Computed values

Al3FeIr4 (P4/mmm) was studied in DFT (PBEsol), where its magnetic moment equals 0.54 Bohr magnetons per atom.

Fe2Te (Cmcm) (in the unit cell of Ni2Te) was studied in rVV10 (remark: doubtful), where its nearest-neighbor distance averaged over all atoms equals 2.433 Å and its average distance from the Fe site to its 10 nearest neighbors equals 2.508 Å.

Ba6Bi3N2 (I4/mmm) was studied in MACE-MPA-0 (machine-learned potential), where its bulk modulus equals 16 GPa.

F4GeNi (C2/c) was studied in HSE06 hybrid DFT (remark: doubtful: it includes the strain energy of another functional's geometry), where its heat of formation equals -2.16 eV atom⁻¹.

Within SevenNet-l3i5 (machine-learned potential), VW3 (Immm) (biaxially strained by -2.4% in the (010) plane) is found to have a strain energy per atom of 19.15 meV per atom and an average of the two in-plane principal stresses (tension taken as positive) of -8.481 GPa.

Rb4HgP2 (R-3m) was studied in r2SCAN meta-GGA, where its heat of formation equals -0.46 eV atom⁻¹.

Within optB86b-vdW, Fe3Pt2Ni (P3m1) (remark: doubtful: it includes the strain energy of another functional's geometry) is found to have a heat of formation of 0.01 eV atom⁻¹.

Within HSE06 hybrid DFT, Mg2ScMoO6 (C2/m) (remark: doubtful) is found to have a magnetic moment of 0.10 Bohr magnetons per atom.